Calculated properties

[r²SCAN+U] RbIn2NpI6 in R3: field gradient Vzz (Rb) = 1.15 ×10²¹ V/m², field gradient's asymmetry (Rb) = 0.00, quadrupole coupling size (Rb) = 3.72 MHz, highest NQR line (Rb) = 1.86 MHz